Calculations on the reaction (Cp)* → cyclo[CCHCHCHCH]* + H* on Al/Ni-terminated NiAl(110) with rev-vdW-DF2 (remark: this method missed its lab check; the barrier may be too low, as DFT didn't follow the whole path) yield an activation barrier from the adsorbed reactant of 1.06 eV.
With r2SCAN+rVV10//rev-vdW-DF2, we obtain for the reaction SiHOC(CF3)(CHC(CF3)(O))* → hfac* + SiH* on Rh(111) (hfac: hexafluoroacetylacetonate) (remark: the same calculation in rev-vdW-DF2 missed its lab check; the slab's lower magnetic state isn't used) an activation barrier from the adsorbed reactant of 0.70 eV.
With r2SCAN+rVV10//rev-vdW-DF2, we obtain for *Al(C2H5)Br → *AlBr + *C2H5 on the Al-terminated (110) facet of Al3Ti (remark: the same calculation in rev-vdW-DF2 missed its lab check; the top lies below the separated reactants or products) an activation barrier from the adsorbed reactant of 0.42 eV.
Calculations on the decomposition of surface-bound CCH2CH2CCCH2CHC to surface-bound CCH2CH2CCCHCHC and hydrogen adatom on Ir(111) with r2SCAN+rVV10//rev-vdW-DF2 (remark: the same calculation in rev-vdW-DF2 missed its lab check) yield an activation barrier from the adsorbed reactant of 1.20 eV.